Calculated properties

Q: What does HISS give for Sc2ZrTiIn2 [P-3m1, no. 164]?
A: The density of electronic states g(E) within roughly 0.4 eV on either side of the Fermi level is 0.337 states/eV per atom, the spin polarization around the Fermi energy is 5.08 % and the max. atomic spin moment m_s is 2.006 μ_B.

Q: What does PBEsol give for MgZnGeS4 [I-4, no. 82] (in the unit cell of CdZnGeS4)?
A: The static dielectric constant κ is 8.7.

Q: What does DD-r²SCANH give for ZnAt2 [P-3m1, no. 164]?
A: The calculated E_g is 2.60 eV.

Q: What does PET-OMat-S (machine-learned potential) give for CuHf2As3 [P-4m2, no. 115]?
A: The ΔH_f is -0.62 eV per atom.